crystal	space group	system	theory	result
(21-32) Ir₃Ni₂La surface	P6/mmm, hexagonal	non-spin-polarized	DFT-PBEsol	electron work function 4.30 eV
Pd5Cu4Be9	P4/mmm	-	hybrid DFT (HSE06)	theoretical band gap 0.00 eV
Th₃Sc₅Cs₂As₄Te₆	R-3m, rhombohedral	-	DFT (r2SCAN)	theoretical band gap 0.00 eV
OsRu₂Zr₃B₃	Amm2, orthorhombic	-	DFT (r2SCAN)	magnetic moment 0.00 μ_B/atom